First-principles data

DFT-PBEsol gives a (111)-oriented surface of orthorhombic tungsten aluminum boride (WAlB) in Cmcm a work function of 4.49 eV.

DFT-r2SCAN gives rhombohedral ZnSc8Hf3Zr4N16 in R3m a magnetic moment of 0.00 μB per atom.

Boltzmann equation in r²SCAN predicts that LaB3O6 in P21/c has a share of the lattice thermal conductivity that is tunnelling between modes at 300 K by the Boltzmann equation in r2SCAN of 10.24 %, a ratio of the best direction's lattice thermal conductivity to the worst's at 300 K by the Boltzmann equation in r2SCAN of 1.04, a lattice thermal conductivity in its worst direction at 300 K by the Boltzmann equation in r2SCAN of 5.76 W/(m K), a mean width of the phonons, as a share of their frequency, in r2SCAN at 300 K of 1.3 % and a mean lattice thermal conductivity at 300 K by the Boltzmann equation in r2SCAN of 5.89 W/(m K).

DFT (LDA) gives hexagonal SrGaSn in P6_3mc a magnetic moment of 0.00 μB per atom.

DFT-r2SCAN predicts that tetragonal Sc3Pd2Au4 in I4/mmm has a density of 11.76 g/cm³, an energy above competing phases of 10 meV/atom, a cohesive energy of 4.63 eV/atom and a states at Fermi level of 0.49 per eV per atom.

DFT-PBEsol gives hexagonal Ru2Ir in P6_3/mmc (wavelength: 633, thickness: 10) a yellowness b* of 1, a chroma C* of 1, a share of sunlight that a flat surface absorbs of 22 %, a transmittance of daylight through a film 10 nm thick of 8 %, a width of the hyperbolic range of photon energy of 0.00 eV and a contrast of the reflectance between polarisations at 633 nm of 6 points.

r²SCAN+D4 with the gap of HSE06 gives CdS2 in P63/mmc (remark: the shortest wavelength that was tried) a shortest wavelength at which a waveguide's dispersion is anomalous of 1364 nm.

DFT-r2SCAN predicts that cubic YbSe2 in Pa-3 has a magnetic moment of 0.00 μB per atom.

Boltzmann equation in PET-MAD, on a structure that the potential relaxed and DFT didn't gives tetragonal LiZnGa3As4 in P-4m2 (temperature: 300) a share of the lattice thermal conductivity that is tunnelling between modes at 300 K by the Boltzmann equation in a learned potential of 0.96 %, a share of the heat-carrying phonons' scattering that is by four-phonon collisions at 300 K by the Boltzmann equation in a learned potential of 7.8 %, a free path beyond which half of the heat is carried at 300 K by the Boltzmann equation in a learned potential of 93.9 nm, a lattice thermal conductivity along a at 300 K by the Boltzmann equation in a learned potential of 13.72 W/(m K), a lattice thermal conductivity along b at 300 K by the Boltzmann equation in a learned potential of 13.72 W/(m K) and a lattice thermal conductivity along c at 300 K by the Boltzmann equation in a learned potential of 11.04 W/(m K).

DFT-r2SCAN predicts that monoclinic Ca2InGa2Si3O12F in P2_1/m has a formation energy of -2.83 eV per atom.

rev-vdW-DF2 gives orthorhombic ScAsS3 in Cmc2_1 a magnetic moment of 0.00 μB per atom.

DFT-r2SCAN gives orthorhombic Bi2NiO6 in Pbcn a volume of 12.3 Å³ per atom.

DFT-r2SCAN gives CaLa2Th(BO3)4 in P-1 a magnetic moment of 0.00 μB per atom.

DFT-r2SCAN predicts that a (001)-oriented surface of tetragonal cobalt(II) telluride (CoTe) in P4/nmm has a surface energy of 0.10 J/m².

AMSET (on r²SCAN's bands) gives orthorhombic Y2GaSbO7 in Imma (wavelength: 248, thickness: 2000, diameter: 50, bias: 3, gap: HSE06, bands: semilocal, shift: 0.22) (remark: with an input set by hand) a mobility of electrons in the photodiode of 62.0 cm²/(V s) and a mobility of holes in the photodiode of 7.8 cm²/(V s).

r²SCAN+rVV10 predicts that a cubic Nb3Ag(221) slab in Pm-3n has a work function of 3.94 eV.

r²SCAN+rVV10 gives hexagonal KGaAl2SnP4 in P6_3mc a volume of 22.9 Å³ per atom.

r²SCAN+rVV10 predicts that triclinic AgRh2Ir3Sb4Te2Se6 in P-1 has a shear modulus of 68 GPa and a Young's modulus of 173 GPa.

Boltzmann equation in r²SCAN gives orthorhombic CsRbZnPb in Pnma (temperature: 300) a mean width of the phonons, as a share of their frequency, at 300 K by the Boltzmann equation in r2SCAN of 5.60 %.

DFT-PBEsol predicts that La2Nb3O9 in Imma (wavelength: 633, thickness: 10) has a least plasma energy over polarisations of 1.82 eV, a ratio of the second-greatest to the greatest of the three principal plasma energies of 0.97, a width of the clear window above the lowest plasmon of 1.80 eV, a reflectance at 633 nm of 33 %, a plasmonic quality −ε1/ε2 at 633 nm of 0.42 and a lightness L* of 45.

Meep, on r²SCAN+rVV10 gives orthorhombic Cd3Se4 in C222 a wire-grid extinction ratio at 193 nm of 28.3 dB and a wire-grid transmittance at 193 nm of 27 %.

DFT-r2SCAN predicts that Tl4AgGaTe4 in I222 has a density of 7.18 g/cm³, an energy above competing phases of 33 meV/atom and a cohesive energy of 2.65 eV/atom.

DFT-r2SCAN gives BaSiI in I-4 a density of 3.79 g/cm³, an energy above competing phases of 56 meV/atom and a cohesive energy of 3.87 eV/atom.

DFT-r2SCAN predicts that Cs2HgCl4 in P21212 has an electronic permittivity by r2SCAN of 2.72.

PBEsol, with HSE06's band energies gives Be2AsN3 in Imm2 (carriers: holes) (remark: not converged) a weighted hole mobility, the mobility times the density-of-states mass to the power 3/2 of 370 cm²/(V s) and a momentum relaxation time of holes of 40 fs.

DFT-r2SCAN predicts that tetragonal Mg30CdZnO32 in P4/mmm has a bulk modulus of 167 GPa.

DFT-r2SCAN gives orthorhombic MgCoAl4 in Pmma (spin-orbit: if heavy) a phonon-limited resistivity at 300 K along the best direction of 8.59 μΩ cm, a ratio of the highest to the lowest resistivity by direction of 2.67, a phonon-limited resistivity at 77 K by Ziman's formula in r2SCAN, with any correction for spin-orbit coupling of 1.49 μΩ cm, a rise of the phonon-limited resistivity with temperature at 300 K in r2SCAN, with any correction for spin-orbit coupling of 0.396 % per K, a Drude lifetime of the electrons at 300 K in r2SCAN, with any correction for spin-orbit coupling of 21.3 fs and a plasma energy in r2SCAN, with any correction for spin-orbit coupling of 3.99 eV.

DFT-r2SCAN predicts that monoclinic BiCuO2 in P2_1/m has a volume of 16.2 Å³ per atom.

Eliashberg theory (on r²SCAN's linear response, with PBEsol's spin-orbit correction) predicts that hexagonal lead (Pb) in P6_3/mmc (spin-orbit: if heavy) has a coherence length without defects in r2SCAN, with any correction for spin-orbit coupling of 27 nm, a spread of the superconducting gap over the Fermi surface in r2SCAN, with any correction for spin-orbit coupling of 15 % and a product of λ and the phonons' mean square energy in r2SCAN, with any correction for spin-orbit coupling of 55 meV².

HSE06+D3 predicts that tetragonal SrGeAs2 in I-42d has a formation energy of -0.64 eV per atom.

r²SCAN's bands with HSE06's correction to the gap (with spin-orbit coupling) predicts that monoclinic RuInGa2 in P2_1/c (temperature: 300, carriers: holes, doping: 19) has a theoretical band gap with spin-orbit coupling of 0.67 eV.

the Boltzmann equation for a metal (r²SCAN, scaled by Ziman's formula, with PBEsol's spin-orbit correction) predicts that NiAs-type scandium monotelluride in P6_3/mmc (spin-orbit: if heavy) has a phonon-limited resistivity at 77 K by Ziman's formula in r2SCAN, with any correction for spin-orbit coupling of 7.31 μΩ cm.